Computed values

pyrochlore lanthanum zirconate(211) (top layer a half-occupied layer of LaZr, then 2 O, from the bulk band edges) was studied in HSE06, where its electron affinity equals 0.79 eV.
W on V's site in V2WO8 (Cm) (site 2a at 0.38 0 0.21) was studied in r2SCAN with HSE06 band edges (remark: further charges may be stable), where its unpaired electrons (charge +1) equals 0.00 and its unpaired electrons (charge 0) equals 1.
AlO₆ScTe(101̄2) (P3̄1c, no. 163) (top layer 2 O, then 2 O and AlTe) was studied in r2SCAN, where its filled surface states above valence top equals 0.95 eV, its empty surface states below conduction bottom equals 0.79 eV and its tensile surface stress averaged over directions equals 1.0 N/m.
SrTeO₃·H₂O(100) (P2₁/c, no. 14) (top layer H, then O, from the bulk band edges) was studied in HSE06, where its electron affinity equals 1.88 eV.
A neutral missing silicon atom in Al₂F₂O₄Si (Pnma, no. 62) (Si-rich limit) was studied in r2SCAN, where its formation energy equals 15.68 eV.
CsCl-type HgLa(100) (Pm3̄m, no. 221) (top layer a half-occupied layer of Hg, then La) was studied in r2SCAN, where its outer atoms move out from slab middle (Hg) equals -0.16 Å.
CuNb4Se8 (C2/m) was studied in r2SCAN+rVV10, where its exfoliation energy equals 26.0 meV/Å², its exfoliation energy equals 42 meV/atom, its layer states at Fermi level equals 0.47 per eV per atom, its layer work function equals 5.70 eV and its layer thickness between outermost nuclei equals 9.74 Å.
Within r2SCAN with HSE06 band edges, a missing oxygen atom in Li₁₄O₁₄Pb₃Rb₂ (Immm, no. 71) (on the 8m position with fractional coordinates 0.29, 0, 0.25) (remark: further charges may be stable) is found to have a unpaired electrons (charge +2) of 0.00, a unpaired electrons (charge +1) of 1 and a unpaired electrons (charge 0) of 0.00.
Within HSE06, CdCu₂S₄Si(105) (I4̄2m, no. 121) (top layer Cu, then S and Cd, from the bulk band edges) is found to have an electron affinity of 3.59 eV.
Within r2SCAN+rVV10 with HSE06 band edges, Mg on Ac's site in AcCl3 (P63/m) is found to have a transition level above valence band (0/-1) of 1.89 eV and a transition level below conduction band (0/-1) of 4.48 eV.
Within r2SCAN, Ga₂InZn₂(101) (I4/mmm, no. 139) (top layer In, then Ga and, on the other side, top layer Ga, then Zn) is found to have a mean surface energy of 0.70 J/m² and a mean tensile surface stress averaged over directions of 0.6 N/m.
germanium telluride (GeTe) (P3m1, no. 156) was studied in r2SCAN+rVV10, where its exfoliation energy equals 17.2 meV/Å², its exfoliation energy equals 116 meV/atom and its exfoliation energy from a better stacking equals 20.1 meV/Å².